DFT results

Within HSE06, Pt2GeSn [Pmma] is found to have a near-Fermi-level density of states (DOS, window half-width ≈ 0.4 eV) of 0.324 states/eV per atom.

Cr3Mo2W6 [C2/m] was studied in r2SCAN+rVV10, where its near-Fermi-level density of states (DOS, window half-width ≈ 0.4 eV) equals 0.618 states/eV per atom.

Within r2SCAN+rVV10, Ba3FeTa2O9 [P-3m1] (-1.5% biaxial strain in the (0001) plane) (remark: doubtful: the run may have ended in a false, metastable or unconverged electronic or spin state) is found to have a near-Fermi-level density of states (DOS, window half-width ≈ 0.4 eV) of 0.166 states/eV per atom and a degree of spin polarisation around E_F of -99.90 %.

Within HSE06, Au7AgCuSn3 [Imm2] (-2.4% uniaxial strain along [010]) is found to have a near-Fermi-level density of states (DOS, window half-width ≈ 0.4 eV) of 0.272 states/eV per atom.

Within HLE17, Bi4Ga7P2Sb [R3m] is found to have a near-Fermi-level density of states (DOS, window half-width ≈ 0.4 eV) of 0.094 states/eV per atom.

Co7CuNb3Ti [R3m] was studied in PBEsol, where its near-Fermi-level density of states (DOS, window half-width ≈ 0.4 eV) equals 1.419 states/eV per atom.

Within r2SCAN, AlCu5Ni6 [Immm] (+2% uniaxial strain along [010], other dimensions held) is found to have a near-Fermi-level density of states (DOS, window half-width ≈ 0.4 eV) of 1.034 states/eV per atom, a total energy per atom referenced to zero strain of 2.818 meV atom⁻¹ and a uniaxial stress (tension positive) of 4.233 GPa.

Within PBEsol, As6MoTaW4 [P3m1] is found to have a near-Fermi-level density of states (DOS, window half-width ≈ 0.4 eV) of 0.965 states/eV per atom.

Within PBEsol, Ge2HfRu4Si2Zr2 [Immm] is found to have a near-Fermi-level density of states (DOS, window half-width ≈ 0.4 eV) of 0.623 states/eV per atom, a Hill shear modulus of 85.27 GPa, a modulus of elasticity (Hill average) of 224.3 GPa, a ν_VRH of 0.315, a polycrystalline longitudinal sound velocity of 5.828 km s⁻¹ and a transverse elastic wave velocity in the polycrystal of 3.027 km s⁻¹.

Within r2SCAN, ordered GeS0.5Se0.25Te0.25 [R3m] (R3m order with 10% unlike pairs) is found to have a near-Fermi-level density of states (DOS, window half-width ≈ 0.4 eV) of 0.062 states/eV per atom and a relative energy vs. the R3m ordering with 20% heteroatomic pairs of 1.910 meV atom⁻¹.

ordered Cs1.5Rb0.5IrClBr5 [Pmm2] (at 8 GPa) was studied in BEEF-vdW, where its near-Fermi-level density of states (DOS, window half-width ≈ 0.4 eV) equals 0.605 states/eV per atom.

GeSi8Sn3 [Cm] (-2.25% uniaxial strain along [001]) was studied in PBEsol, where its near-Fermi-level density of states (DOS, window half-width ≈ 0.4 eV) equals 0.115 states/eV per atom, its total energy per atom referenced to zero strain equals 3.510 meV atom⁻¹ and its uniaxial stress (tension positive) equals -2.023 GPa.

C3CsMnN3 [Fm-3m] was studied in OFR2, where its near-Fermi-level density of states (DOS, window half-width ≈ 0.4 eV) equals 0.225 states/eV per atom, its degree of spin polarisation around E_F equals -97.74 % and its maximum site-projected spin moment equals 1.469 μB.

BGaZr4 [P4/mcc] was studied in HSE06, where its near-Fermi-level density of states (DOS, window half-width ≈ 0.4 eV) equals 0.780 states/eV per atom.

Pb2MnGa2O6 [R-3m] (at 5 GPa) was studied in PBEsol, where its near-Fermi-level density of states (DOS, window half-width ≈ 0.4 eV) equals 0.340 states/eV per atom, its degree of spin polarisation around E_F equals -41.89 % and its maximum site-projected spin moment equals 2.248 μB.

Within PBEsol+SOC, Fe2I2O4Sr3 [I4/mmm] is found to have a near-Fermi-level density of states (DOS, window half-width ≈ 0.4 eV) of 0.405 states/eV per atom, a maximum site-projected spin moment of 3.111 μB and a maximum absolute local orbital moment of 0.044 μB.